With PBEsol on HSE06 geometries, we obtain for Mn on Ga's site in wurtzite GaN [P63mc] (charge +2, spin 1, about C3v symmetry, nucleus: Ga with 4 N at 1.92 to 2.05 Å, 3.21 Å from the atom with the most spin, mean of 9 alike) (remark: the isotropic part lacks core polarization) a gallium-69 contact hyperfine constant of 24.7 MHz and a ⁶⁹Ga anisotropic hyperfine parameter b (A∥ = a + 2b) of 2.43 MHz.